Simulation summary

1. amorphous In-Ga-Zn-O (In:Ga:Zn = 3:2:1), In atom (bonded to 5 O at 2.07 to 2.19 Å) (the higher in coupling of 2 such), quenched sample no. 6, free of defects: r2SCAN with semicore states (remark: such values missed their lab check, which had only other elements; a learned potential made the glass) indium-115 quadrupolar coupling C_Q 188 MHz
2. gas-phase dissociative electron attachment e⁻ + Sc(NMe2)2(OH) → Sc(NMe2)(OH)⁻ + NMe2: CCSD(T)//ωB97X-D3(BJ) (remark: not checked against measurements) 0 K thermochemical threshold energy 3.05 eV